* amorphous In-Ga-Zn oxide (In:Ga:Zn = 3:2:1), O atom (bonded to 2 In and 1 Zn; to 2 In and 2 Zn without the defect; 1.73 Å from the defect) at interstitial H (charge -1; as a hydroxyl; nearest metals Zn at 2.2 Å, Zn at 2.4 Å, Zn at 2.5 Å, In at 3.0 Å and In at 3.1 Å): r²SCAN (remark: such values missed their lab check; a learned potential made the glass; the structure isn't a minimum in HSE06; it may ionize in a larger cell; metals trap two of the electrons, and in HSE06 such forms are almost never as stable as charge +1) oxygen-17 quadrupolar coupling C_Q 2.56 MHz, quadrupole asymmetry parameter η 0.64
* rock-salt PbSe, interstitial F (F_{i}): DD-RSH-CAM + a hydrogenic model with r2SCAN's band mass (remark: a lower state may be missing; spin-orbit coupling matters here, and is left out; this method missed its lab check) E(0/-1) - E_VBM 0.00 eV, E_CBM - E(0/-1) 0.54 eV
* orthorhombic Sb2Se3, Te-on-Se substitution (Te_{Se}), substitutional on Wyckoff letter c (multiplicity 4), antimony coordination number 3, mean neighbour distance 2.87 Å: HSE (remark: a charge may not be stable; a further charge may be stable) max. stable charge state q 2 e, lowest thermodynamically stable charge state 0.00 e
* gas-phase dissociative ionization e⁻ + ScCl3(PMe3) → ScCl2(PMe3)⁺ + Cl + 2 e⁻: PBE0-D3(BJ)//ωB97X-D3(BJ) (remark: not checked against measurements) reaction threshold energy from thermochemistry at 0 K 11.09 eV